crystal, case, functional, Si–H(leaving group) distance [angstrom], magnitude of the imaginary vibrational frequency [1/cm]
the second transition state in the aqueous cleavage of the Si-H bond of Si(GeH3)(SiH3)2-H (a cluster model of SiGe) by HF, "3 further explicit waters, etchant at 1 mol/L, associative path; at this point: Si-H breaks and H transfer", B3LYP-D4/C-PCM, 1.847, 631